Computed values

With DFT-r2SCAN, we obtain for Ba2HfPtO6 (Fm-3m) a crystal density of 9.007 g/cc, an average distance from each atom to its closest neighbor of 2.204 Å, a cell parameter a of 8.187 Å and a mean bond length at the Ba site for 5-fold coordination of 2.895 Å.
With DFT-r2SCAN, we obtain for YCu2Si2 (I4/mmm, no. 139) a crystal density of 5.797 g/cc, an average distance from each atom to its closest neighbor of 2.496 Å, a cell parameter a of 3.966 Å, a unit cell dimension c of 9.913 Å and a mean Cu-site bond distance (CN = 4) of 2.374 Å.
With DFT-r2SCAN, we obtain for Li2HfZn3 (P4/mmm) a crystal density of 6.979 g/cc, an average distance from each atom to its closest neighbor of 2.681 Å, a cell parameter a of 3.044 Å, a unit cell dimension c of 9.976 Å and a mean Li-site bond distance (CN = 14) of 2.851 Å.
With DFT-r2SCAN, we obtain for RbInSbH (P3m1) a crystal density of 4.484 g/cc, an average distance from each atom to its closest neighbor of 2.336 Å, a cell parameter a of 4.641 Å, a unit cell dimension c of 6.413 Å and an In-site bond distance averaged over the first neighbor shell of 1.824 Å.
With DFT-r2SCAN, we obtain for Ca2PdIn (P4/mmm, no. 123) a crystal density of 5.049 g/cc, an average distance from each atom to its closest neighbor of 3.126 Å, a cell parameter a of 3.600 Å, a unit cell dimension c of 7.647 Å and a mean Pd-site bond distance (CN = 8) of 3.064 Å.
With DFT-HSE06, we obtain for Na3BiS4 (I-43m, no. 217) a crystal density of 3.540 g/cc, an average distance from each atom to its closest neighbor of 2.637 Å, a cell parameter a of 7.250 Å and a mean Bi-site bond distance (CN = 4) of 2.432 Å.
With DFT-r2SCAN, we obtain for Ti2Pd2Cu2InAl (P-4m2, no. 115) a crystal density of 8.010 g/cc, an average distance from each atom to its closest neighbor of 2.653 Å, a cell parameter a of 4.348 Å, a unit cell dimension c of 6.332 Å and a mean Cu-site bond distance (CN = 13) of 2.827 Å.
With DFT-PBEsol, we obtain for AlInTeS5 (P1, no. 1) a crystal density of 3.533 g/cc, an average distance from each atom to its closest neighbor of 2.329 Å, a cell parameter a of 6.377 Å, a b-axis length of 6.441 Å, a unit cell dimension c of 6.475 Å and a mean Al-site bond distance (CN = 4) of 2.310 Å.
Calculations on V3Re (P4/mmm, no. 123) with DFT-r2SCAN yield a crystal density of 10.45 g/cc, an average distance from each atom to its closest neighbor of 2.595 Å, a cell parameter a of 2.992 Å, a unit cell dimension c of 6.019 Å and a mean Re-site bond distance (CN = 8) of 2.599 Å.
With DFT-PBEsol, we obtain for Ca3N2 (tricalcium dinitride) (P-3m1, no. 164) a crystal density of 2.921 g/cc, an average distance from each atom to its closest neighbor of 2.396 Å, a cell parameter a of 3.835 Å, a unit cell dimension c of 6.618 Å and a mean N-site bond distance (CN = 8) of 2.710 Å. Experiment gives Ca3N2 (cubic, Ia-3) a density of 2.63 g/cm³ (X-ray).
Calculations on Co4GeSi (P4/mmm) with DFT-PBEsol yield a crystal density of 7.586 g/cc, an average distance from each atom to its closest neighbor of 2.267 Å, a cell parameter a of 3.725 Å, a unit cell dimension c of 5.309 Å and a mean Co-site bond distance (CN = 4) of 2.287 Å.
Calculations on CsLi2F3 (I4/mmm, no. 139) with DFT-r2SCAN yield a crystal density of 4.199 g/cc, an average distance from each atom to its closest neighbor of 2.129 Å and a mean bond length at the Li site for 5-fold coordination of 2.055 Å.